First-principles data

baddeleyite-type HfO₂, Se(O), threefold O site, neutral, Se relaxed off the site, 1e20 defects/cm³ by PBEsol (partly with r2SCAN force constants) + T-matrix and Boltzmann transport (remark: the same calculation in r2SCAN missed its lab check; the host's anharmonic force constants fit less well than usual) => mean defect-induced phonon scattering rate at 1.5 THz 4.1 ns⁻¹, mean defect-induced phonon scattering rate at 2 THz 18 ns⁻¹, mean defect-induced phonon scattering rate at 3 THz 71 ns⁻¹, mean defect-induced phonon scattering rate at 4 THz 74 ns⁻¹, mean defect-induced phonon scattering rate at 6 THz 120 ns⁻¹, mean defect-induced phonon scattering rate at 8 THz 130 ns⁻¹